Calculated properties

crystal	method	heat of reaction at 298 K (ΔH) [eV]
reaction NiCp2(g) + 25/2 O2(g) → Ni(s) + 10 CO2(g) + 5 H2O(g)	CCSD(T) with measured sublimation enthalpies	-55.95